{"formula": "Ti2Cd", "sg": "I4/mmm, No. 139", "case": "+1.6% isotropic strain within the (001) plane", "xc": "PBEsol", "ε_⊥ (normal to the (001) plane) [%]": -1.800}